{"compound": "amorphous In-Ga oxide (In:Ga = 3:1)", "system": "O atom (bonded to 4 In; to 4 In and 1 Ga without the defect; 3.04 Å from the defect) at interstitial H (charge -1; as a hydroxyl; nearest metals Ga at 2.5 Å, Ga at 2.5 Å, In at 2.5 Å, In at 2.6 Å and In at 2.7 Å)", "method": "r2SCAN", "remark": "such values missed their lab check; a learned potential made the glass; metals trap two of the electrons, and in HSE06 such forms are almost never as stable as charge +1", "¹⁷O NMR quadrupolar coupling parameter C_Q [MHz]": 4.04, "EFG asymmetry parameter η": 0.24}